{"formula": "NaVP2Se6", "sg": "C2", "xc": "r2SCAN+rVV10", "magnetization [T]": 0.096}
{"formula": "Ba4P", "sg": "Fdd2", "xc": "r2SCAN+rVV10", "magnetization [T]": 0.040, "spin polarization P at the Fermi energy [%]": -22}
{"formula": "(NH4)2Mn3(P2O7)2·2H2O", "sg": "P21/c", "xc": "r2SCAN+U+rVV10", "magnetization [T]": 0.16}
{"formula": "La2CdIn", "sg": "Fm-3m", "xc": "DFT (r2SCAN)", "magnetization [T]": 0.082, "spin polarization P at the Fermi energy [%]": -7}
{"formula": "Zr4RuBi2", "sg": "I4/mcm", "xc": "DFT (r2SCAN)", "magnetization [T]": 0.063, "spin polarization P at the Fermi energy [%]": -51}
{"formula": "NaCrNpO6", "sg": "C2/c", "xc": "DFT (r2SCAN)", "magnetization [T]": 0.20}
{"formula": "BaVSe2S", "sg": "Amm2", "xc": "DFT (r2SCAN)", "magnetization [T]": 0.096, "spin polarization P at the Fermi energy [%]": 93}
{"formula": "La6NbO12", "sg": "R-3", "xc": "DFT (r2SCAN)", "magnetization [T]": 0.038, "spin polarization P at the Fermi energy [%]": -100}